First-principles data

compound & space group & system & method & remark & result \\
\hline
Co4IrZr & F-43m & +0.5% uniaxial strain along [001] & HISS & - & net spin moment 1.49 Bohr magnetons per atom \\
stillwellite-type calcium borophosphate & - & - & r2SCAN meta-GGA & - & hole effective mass m_h* harmonically averaged over directions 1.365 m_0; 50th-percentile optical transition energy 13.77 eV \\
N2Se2Sr5 & C2/m & at 6 GPa & r2SCAN meta-GGA & - & effective mass of electrons 0.30 m_0 \\
Si2C3 & C2/m & - & r2SCAN meta-GGA & - & lattice constant a 15.69 Å; b-axis lattice constant 3.016 Å; cell length c 4.380 Å; D_calc 3.075 g/cc; mean distance to the closest neighbouring atom 1.728 Å; angle between the a and c axes of the conventional cell 106.1 degrees \\
Gd3ZrO & P-4m2 & - & MACE-MPA-0 (machine-learned potential) & - & average volume per atom 23.3 Å³ per atom \\
SrPd2B2 & Fddd & - & r2SCAN meta-GGA & - & heat of formation -0.27 eV per atom \\
In4Ni8ScTi2Zr & I4/mmm & - & mBEEF & doubtful: it includes the strain energy of another functional's geometry & heat of formation -0.46 eV per atom \\
ordered InAs0.875Sb0.125 & P-4m2 & +2.4% biaxial strain in the (001) plane & DFT (PBEsol) & - & average volume per atom 29.5 Å³ per atom \\
Ir2O8RuW & Cmm2 & +2% uniaxial strain along [100] & DFT (PBEsol) & - & electronic DOS in a window of about ±0.4 eV centered on the Fermi energy 0.483 states/eV per atom \\
AlCo2Fe2 & R-3m & - & DFT (PBEsol) & without LO-TO splitting & highest phonon wavenumber at q = 0 (without LO–TO splitting) 366 cm⁻¹ \\
AgO6OsTa & P312 & +1% biaxial strain in the (0001) plane & DFT (PBEsol) & - & electronic DOS in a window of about ±0.2 eV centered on the Fermi energy 0.458 states/eV per atom; spin polarization around the Fermi energy 28.78 %; largest atomic spin magnetic moment 1.214 μ_B; strain energy per atom 1.731 meV atom⁻¹; ⟨σ_∥⟩ (tension positive) 2.453 GPa \\
La3O6Y & R-3 & - & vdW-DF & doubtful: it includes the strain energy of another functional's geometry & heat of formation -3.61 eV per atom \\
AgAl5Co4 & P4/mmm & - & DFT-LDA & - & electronic DOS in a window of about ±0.2 eV centered on the Fermi energy 0.524 states/eV per atom; largest atomic spin magnetic moment 0.000 μ_B \\
CoRh & P-3m1 & - & TASK & - & net spin moment 1.36 Bohr magnetons per atom \\
Co4Fe5Si3 & Imm2 & - & DFT-LDA & - & net spin moment 1.25 Bohr magnetons per atom \\
Swarts reagent & P63/mmc & - & TASK & doubtful & hole effective mass m_h* harmonically averaged over directions 1.774 m_0 \\